Simulation summary

TiCl4 adsorbed on Ge(110), with one H on each top Ge atom, coverage 0.74 per nm², intact
functional: r2SCAN+rVV10
shortest nonbonded distance from adsorbate Ti to surface H: 3.06 Å
largest change in Ti-Cl bond length on adsorption: 0.006 Å